Crystal, Symmetry, Case, Functional, Volume [Å³/atom]
RhCo3Al4, P4/mmm, +1.5% uniaxial strain along [001], MACE-MPA-0 (machine-learned potential), 12.2
Ti3RuZn2, P4/mmm, -, MACE-MPA-0 (machine-learned potential), 15.2
ordered Zr0.5Ti0.5GeO4, I-4, -, HSE06, 9.9
La4Ag5Au, Amm2, -, r2SCAN, 26.2